DFT results

Within r2SCAN+rVV10, the band of the bend of OH bonded to Si (the 2nd highest in wavenumber of 3 such; 2 modes per cell) at the reacting site before the step O-H* + O-MoOCl3* → (O)2MoOCl2* + HCl (earlier: MoOCl4 binds at O-H and loses Cl as HCl) on amorphous SiO2 with 4.1 OH per nm² (1.5 nm² cell) (remark: one small patch, and a learned potential made the glass) is found to have a share of the named motion in the band of 64 %.